[r2SCAN] BaPdSbO₆ in #149: calculated band gap = 0.00 eV
[r2SCAN] Re₃Ru in #44: calculated band gap = 0.00 eV
[HSE06] CaAuCuGe2 in I-4m2, (100) surface, 6.3 Å film: calculated band gap = 0.00 eV
[HISS] Rh₄CoAl₅ in #123, (110) slab, film thickness 8.3 Å: calculated band gap = 0.00 eV
[HSE06] LaInOSe2 in Aem2, (110) surface, 5.3 Å film: calculated band gap = 2.86 eV
[r2SCAN] La₃IrPd₂Sn₃ in #189, (101̄0) slab, film thickness 19.6 Å: calculated band gap = 0.00 eV
[HSE06] NbIr₄Al₅ in #123: calculated band gap = 0.00 eV
[PBEsol+DMFT] Mn₄AlZn₃ in #229: calculated band gap = 0.00 eV
[r2SCAN] Ta₂WMoP₄ in #187, (112̄0) slab, film thickness 6.5 Å: calculated band gap = 0.00 eV
[r2SCAN+rVV10] tetragonal Fe2B in I4/mcm: calculated band gap = 0.00 eV; vs experiment: band gap 0 eV (a metal, no gap)
[PBEsol] WPd₄Au in #47: calculated band gap = 0.00 eV
[r2SCAN+SOC] Sc₃Rh₄Zn in #166, (101̄0) slab, film thickness 6.4 Å: calculated band gap = 0.00 eV
[HSE06] ScTa₂Ru in #71, (010) slab, film thickness 9.0 Å: calculated band gap = 0.00 eV
[HSE06] ordered MgS₀.₈Se₀.₂ in #139: calculated band gap = 3.52 eV
[HSE06] Ta₃Mo in #225, (110) slab, film thickness 9.2 Å: calculated band gap = 0.00 eV
[r2SCAN] Pd₆SiSb₂ in #189, (101̄0) slab, film thickness 18.1 Å: calculated band gap = 0.00 eV
[PBEsol] Ta2WMo3N4 in P4mm, (110) surface, 4.2 Å film: calculated band gap = 0.00 eV
[HSE06] KNaPH in #156, (112̄0) slab, film thickness 9.9 Å: calculated band gap = 1.44 eV
[PBEsol] Pd₂Cu₇ in #162, (112̄0) slab, film thickness 4.5 Å: calculated band gap = 0.00 eV
[r2SCAN] WCoPt in #44: calculated band gap = 0.00 eV
[HSE06] Ba₂NiP in #160, (112̄0) slab, film thickness 8.2 Å: calculated band gap = 0.00 eV
[HSE06] Mn₂Rh₃Ge, film, in (010) orientation,, ca. 13 Å thick, in the ordered crystal's own setting: calculated band gap = 0.00 eV
[PBEsol+D3(BJ)] NaPSe₃ in #2, (100) slab, film thickness 17.6 Å: calculated band gap = 1.37 eV
[HSE06] Al₂NP in #1: calculated band gap = 0.91 eV
[PBEsol+DMFT] Hf2VN3 in P-3m1: calculated band gap = 0.00 eV
[PBEsol+DMFT] Hf₂TiN₃ in #11: calculated band gap = 0.00 eV
[evGW0@r2SCAN] HgTeCl in #2: calculated band gap = 1.54 eV
[HSE06] Pu₂Pt in #62, (001) slab, film thickness 9.2 Å: calculated band gap = 0.00 eV
[r2SCAN+rVV10] YGaI4 in C2/m: calculated band gap = 1.37 eV
[HSE06] Pd₄Cu₃In₂ in #12, (100) slab, film thickness 8.0 Å: calculated band gap = 0.00 eV
[SCAN+rVV10] ordered GaP₀.₅Sb₀.₅ in #156: calculated band gap = 0.00 eV
[HSE12] Sc₂HfRu₃ in #123, (101) slab, film thickness 6.0 Å: calculated band gap = 0.00 eV